Simulation summary

| Formula | Symmetry | Method | Result |
|---|---|---|---|
| Co<sub>3</sub>Ir<sub>3</sub>Ni<sub>2</sub>Si<sub>4</sub> | I-42m | PET-OMat-S (machine-learned potential) | arithmetic mean of the Voigt and Reuss shear moduli 56.81 GPa; Hill-averaged Young's modulus 155.2 GPa; ω<sub>max</sub>(Γ) of the simulation cell 401.2 cm⁻¹; energy of mixing ΔE<sub>mix</sub> (reference states: Ir<sub>3</sub>NiSi<sub>2</sub> and Co<sub>3</sub>NiSi<sub>2</sub>, both in space group P-4m2) 21.60 meV/atom; VRH Poisson's ratio 0.366; polycrystalline longitudinal elastic wave velocity v<sub>l</sub> 5.167 km/s |
| Mo<sub>4</sub>Ag | I4/m | PET-OMat-S (machine-learned potential) | volume per atom 16.2 Å³ per atom |
| InGaAl2P4 | Cm | HSE06 | formation energy -0.57 eV/atom |
| Sr3La3AlGa2Si3 | C2 | PET-OMat-S (machine-learned potential) | lowest Γ-point phonon frequency excluding acoustic modes (imaginary reported as negative) 74.49 cm⁻¹ |